Simulation summary

| Crystal | System | Method | Remark | Result |
|---|---|---|---|---|
| one C atom on free-standing monolayer 1H-MoS2 with two S vacancies, one in each face and as close as they can be | - | HSE06-D3(BJ) on r²SCAN+rVV10 geometries | barely checked against measurements | energy required to remove the atom from its most stable site to the free-atom state 8.38 eV |
| clean amorphous HfO₂ after addition of HBr at 0.8 nm⁻² | recoil ejection of Br from the surface, kick along the outward normal to the Br atom, which has 1 Br-Hf bond to the surface and is outermost, 1.19 nm² cell at 0 K | HSE06 on r²SCAN geometries | not checked against measurements; a learned potential made the glass | unrelaxed removal energy of neutral Br (all atoms fixed) 4.86 eV |
| Br transfer to the surface (WBr₅* → WBr₄* + Br*) on the Si-terminated (112) slab of tetragonal WSi₂ with a preadsorbed I layer of 5.6 atoms nm⁻² | 1.24 nm² cell | harmonic transition-state theory on rev-vdW-DF2 | this method missed its lab check on clean surfaces' barriers; the surface itself rearranges; the layer has a lower arrangement that the search missed; the layer rearranges into a higher form than its reference, and a lower one may exist; may include a further rebuilding of the surface; may be too fast, as any rise to the separated fragments isn't counted | log10 of the forward rate constant in s⁻¹ at 200 °C 7.4; log10 of the forward rate constant in s⁻¹ at 300 °C 8.3; log10 of the forward rate constant in s⁻¹ at 400 °C 8.9 |
| migration of chlorine in the plane of the coincidence interface between Rh(111) and the N-terminated (111) face of TiN | matched at 16:13 surface cells, rotated by 13.9°, TiN strained by -0.4% and -0.4% | DFT (PBEsol) | the same calculation in r2SCAN missed its lab check; an idealized interface | activation energy for migration of the Cl–vacancy pair on Rh sites along [1̄01] 1.92 eV; activation energy for migration of the Cl–vacancy pair on Rh sites along [12̄1] 1.92 eV |